Simulation summary

Compound & Case & Functional & Remark & Result \\
\hline
P-doped Σ13 (431)[-111] symmetric tilt grain boundary in bcc Mo & substitutional at the most open Mo site, one solute per 1.01 nm² & r2SCAN & this method missed its lab check & E_seg relative to a substitutional site in bulk Mo (negative if bound) -0.33 eV \\
Al at the Mo(110)/TiN(001) coincidence interface & substituting on the most compressed Mo site, one solute atom per 0.84 nm², matched at 12:10 surface cells, rotated by 26.2°, TiN strained by -1.9% and -4.1% & r2SCAN & not checked against measurements; an idealized interface, with no sites tried inside the TiN & E_seg relative to a substitutional site in bulk Mo (negative if bound) 0.10 eV \\
Mo(110)/BCC Ta(110) coincidence interface doped with Re & one solute atom per 0.63 nm², with Ta strained 1.1% and 1.1% to fit a 9:8 surface-cell match at 19.5° rotation & RPBE & not checked against measurements; an idealized interface, with no sites tried inside the Ta; an atom of the conductor has entered the other material & impurity segregation energy from substitutional solution in bulk molybdenum, energetically most favourable site (negative if bound) -0.49 eV \\
Ti at the coincidence-site interface formed by joining Mo(110) to Ru(0001) & one solute atom per 1.05 nm², with Ru strained 3% and 0.9% to fit a 15:16 surface-cell match at 24.7° rotation & r2SCAN & not checked against measurements; an idealized interface, with no sites tried inside the Ru & impurity segregation energy from substitutional solution in bulk molybdenum, energetically most favourable site (negative if bound) -0.11 eV \\
interfacial Mg in the Mo(110)/Al2O3(0001) coincidence interface (alpha polymorph of Al2O3, Al-terminated) & areal solute density 1/0.77 nm⁻², commensurate 11:4 surface cells, θ = 7.1°, ε(Al2O3) = 2.4%, -3.9% & r2SCAN & not checked against measurements; an idealized interface, with no sites tried inside the Al2O3; the cell's two interfaces act on each other across the thin layer & impurity segregation energy from substitutional solution in bulk molybdenum, energetically most favourable site (negative if bound) -2.28 eV \\